{"compound": "trigonal Cu₁₀ZnAl₆", "space_group": "P3̄1m", "method": "r2SCAN", "colour CIELAB (L*)": 81, "colour CIELAB (a*)": -1, "colour CIELAB (b*)": -2, "colour CIELAB (C*)": 3}
{"compound": "Al2(HPO3)3", "space_group": "P63/m", "method": "r2SCAN", "mean Bader charge (Al) [e]": 2.62, "mean Bader charge (H) [e]": -0.59, "mean Bader charge (P) [e]": 3.72, "mean Bader charge (O) [e]": -1.63}
{"compound": "orthorhombic Sr₃IrZn₂", "space_group": "Pnma", "method": "r2SCAN", "states at the Fermi level per eV per atom of its element (Sr 4d)": 0.59, "states at the Fermi level per eV per atom of its element (Ir 5d)": 0.44, "states at the Fermi level per eV per atom of its element (Zn 3d)": 0.009}
{"compound": "rhombohedral CaIn₂ZrO₆", "space_group": "R3", "method": "r2SCAN", "mean Bader charge (Ca) [e]": 1.60, "mean Bader charge (In) [e]": 1.94, "mean Bader charge (Zr) [e]": 2.66, "mean Bader charge (O) [e]": -1.36}